PBE predicts that NiCoO2 (R-3m) (remark: doubtful) has an average DOS within approximately ±0.2 eV of the Fermi level of 0.364 states/eV per atom.